{"compound": "Ta₂Mn", "space_group": "P2₁/m", "method": "HSE06 hybrid DFT", "mean density of states in a window of roughly ±0.2 eV centred on E_F [states/eV per atom]": 0.609}
{"compound": "Y2ZnAl3", "space_group": "P3m1", "method": "optB88-vdW", "mean density of states in a window of roughly ±0.2 eV centred on E_F [states/eV per atom]": 0.447}
{"compound": "Nb₅WSn₂", "space_group": "P4̄m2", "method": "HISS+SOC", "mean density of states in a window of roughly ±0.2 eV centred on E_F [states/eV per atom]": 0.657}
{"compound": "YNiZnSi2", "space_group": "I-4m2", "method": "LAK", "mean density of states in a window of roughly ±0.2 eV centred on E_F [states/eV per atom]": 0.222}
{"compound": "CaGa₃Al", "space_group": "I4mm", "system": "external pressure of 2 GPa", "method": "r2SCAN-L", "mean density of states in a window of roughly ±0.2 eV centred on E_F [states/eV per atom]": 0.179}
{"compound": "TaWN₂", "space_group": "Cmc2₁", "method": "HSE06 hybrid DFT", "mean density of states in a window of roughly ±0.2 eV centred on E_F [states/eV per atom]": 0.370}
{"compound": "HfNi₅", "space_group": "Cmmm", "method": "TASK", "remark": "doubtful: the average over energy may be far from the value at the Fermi level itself, and can even change the other way", "mean density of states in a window of roughly ±0.2 eV centred on E_F [states/eV per atom]": 0.919}
{"compound": "Sr₂ScAlO₆", "space_group": "Fm3̄m", "method": "DFT-LDA", "mean density of states in a window of roughly ±0.2 eV centred on E_F [states/eV per atom]": 0.792}
{"compound": "LaNi₂PC", "space_group": "Cmcm", "system": "in the LaNi₂PN lattice", "method": "optPBE-vdW", "mean density of states in a window of roughly ±0.2 eV centred on E_F [states/eV per atom]": 0.763}
{"compound": "FrAgCuPo2", "space_group": "I-4m2", "method": "HSE06 hybrid DFT", "mean density of states in a window of roughly ±0.2 eV centred on E_F [states/eV per atom]": 0.327}
{"compound": "barium antimonate (BaSb₂O₆)", "space_group": "P4/mmm", "system": "(001) biaxial strain, ε = +2%", "method": "GGA-PBEsol", "mean density of states in a window of roughly ±0.2 eV centred on E_F [states/eV per atom]": 0.264, "E_strain [meV per atom]": 10.55, "average in-plane stress (σ_xx + σ_yy)/2 (tensile > 0) [GPa]": 5.727}
{"compound": "Sc₃TaO", "space_group": "Pm3̄m", "method": "HSE06 hybrid DFT", "mean density of states in a window of roughly ±0.2 eV centred on E_F [states/eV per atom]": 1.110}